Simulation summary

A surface Zn atom (bonded to 3 O, and to O of the adsorbate; 0.7 Å below the adsorbate-free surface's top heavy atom; one of 3 alike) beside reacted Si(OEt)4 (split into C6H15O3Si (on O and Zn) and C2H5O (on Zn)) on bare a-InGaZnO4 (adsorption density 0.86 nm⁻²) was studied in r2SCAN ΔSCF on r2SCAN+rVV10 geometries (remark: its lab check passed, but had no case like this; one small patch, and a learned potential made the glass; its calibration, in a metal, may not carry over; other products may be lower), where its Zn 2p3/2 core ionization energy (relative to the vacuum level of the surface with no adsorbate, calibrated using one experimental peak) equals 1027.61 eV.

Within PBEsol ΔSCF on r2SCAN+rVV10 geometries, a surface Zn atom (bonded to 3 O, and to Cl of the adsorbate; 1.3 Å below the adsorbate-free surface's top heavy atom; one of 2 alike) beside the adsorbed product of the step O-H* + HfCl4 → O-HfCl3* + HCl on ZnO(0001) (wurtzite, hydroxylated, 5.6 bridging OH/nm²) (adsorption density 0.92 nm⁻²) (remark: its lab check passed, but had no case like this; the slab has an unscreened polarization field; the slab's own field lowers the top's lines by roughly 0.2 eV against the substrate's; its calibration, in a metal, may not carry over; the product may have lower forms) is found to have a Zn 2p3/2 core ionization energy (relative to the vacuum level of the surface with no adsorbate, calibrated using one experimental peak) of 1024.34 eV.